Calculated properties

At the hybrid DFT (HSE06) level, Ga2GeSe in I-42d shows a calculated minimum vertical gap between the valence and conduction bands of 1.27 eV.